With r2SCAN, we obtain for monoclinic Sc₃Hf₂NbN₆ (space group C2/m, No. 12) an average Bader volume of Sc of 8.7 Å^3, an average Bader volume of Hf of 10.6 Å^3, an average Bader volume of Nb of 11.9 Å^3 and an average Bader volume of N of 12.7 Å^3. With r2SCAN+rVV10 shifted to the HSE06 gap, we obtain for rhombohedral As₂Te₂Se (space group R3̄m, No. 166) a RI at 589 nm (polarization ⊥ c) of 6.25 and a refractive index along the c axis at 589 nm of 8.29.